We ran GGA-PBEsol on LiPt4Ni2Pd2 (Imm2) and found that its energy of formation is -0.10 eV per atom.
We ran GGA-PBEsol on Sn$_3$Zn$_3$Se$_5$Te (P4mm, #99) and found that its energy of formation is -0.34 eV per atom.
We ran DFT-LDA on GaSeCl (Pmmn, #59) (remark: doubtful: it includes the strain energy of another functional's geometry) and found that its energy of formation is -0.76 eV per atom.
When SrAuAs (P$\bar{6}$m2, #187) is calculated with TM, the energy of formation is -0.86 eV per atom.
When Sr$_6$CSeCl$_6$ (P4/mmm, #123) is calculated with SevenNet-0 (machine-learned potential), the energy of formation is -1.92 eV per atom.
We ran r²SCAN on YCuS$_2$ (P3m1, #156) and found that its energy of formation is -1.63 eV per atom.
We ran BEEF-vdW on Zn$_2$GeSiAs$_4$ (P1, #1) (remark: doubtful: it includes the strain energy of another functional's geometry) and found that its energy of formation is -0.11 eV per atom.
We ran r²SCAN on Cs$_2$SiF$_6$ (Fm$\bar{3}$m, #225) and found that its energy of formation is -3.43 eV per atom. As measured, Cs2SiF6 (Fm-3m) has a formation enthalpy of -3.226 eV/atom (298 K).
We ran SevenNet-0 (machine-learned potential) on Ag$_6$SeO$_6$ (R$\bar{3}$, #148) (remark: doubtful: it relaxed to a cell whose proportions differ from the given one's by over 8%) and found that its energy of formation is -0.25 eV per atom.
When V$_3$Al (Cmcm, #63) is calculated with r2SCAN+rVV10, the energy of formation is -0.19 eV per atom.
When Ti$_2$NbPt (Ama2, #40) is calculated with r2SCAN+rVV10, the energy of formation is -0.66 eV per atom.
We ran GGA-PBEsol on BaAl2Sn2O8 (P-3) and found that its energy of formation is -2.35 eV per atom.
When Na$_2$CaSiSe$_4$ (I$\bar{4}$2m, #121) is calculated with GGA-PBEsol, the energy of formation is -1.07 eV per atom.
We ran DFT-LDA on PbMgSe2 (Pmmn) and found that its energy of formation is -0.76 eV per atom.
We ran r2SCAN+D3(BJ) on Zr$_3$S$_4$Te$_2$ (P3m1, #156) and found that its energy of formation is -1.58 eV per atom.
When PdCu$_5$P (P4/mmm, #123) is calculated with PET-OMat-S (machine-learned potential), the energy of formation is -0.06 eV per atom.
We ran PET-OMat-S (machine-learned potential) on Au2Al2S3Te (C2) and found that its energy of formation is -0.53 eV per atom.
When NbRuCu (I4mm, #107) is calculated with AM05, the energy of formation is -0.04 eV per atom.
We ran DFT-LDA on Ti$_2$PtNiGe$_2$ (R3m, #160) and found that its energy of formation is -0.79 eV per atom.
We ran vdW-DF-cx on CaBi$_2$S$_4$ (R$\bar{3}$m, #166) (remark: doubtful: it includes the strain energy of another functional's geometry) and found that its energy of formation is -0.99 eV per atom.
When Ta$_5$WCo$_6$ (Immm, #71) is calculated with HSE (remark: doubtful: a missing or small moment may come from starting with too little spin, or none), the energy of formation is 0.20 eV per atom.
When BaAl$_2$HfO$_6$ (I$\bar{4}$2m, #121) is calculated with LAK (remark: doubtful: it includes the strain energy of another functional's geometry), the energy of formation is -3.19 eV per atom.
We ran SG4 on MgBe$_3$SeTe$_3$ (R3m, #160) and found that its energy of formation is -0.50 eV per atom.
We ran GGA-PBEsol on LiAlO$_2$ (Aem2, #39) and found that its energy of formation is -2.69 eV per atom. In experiments on LiAlO2 (phase not stated), the formation enthalpy is -284.5 kcal/mol.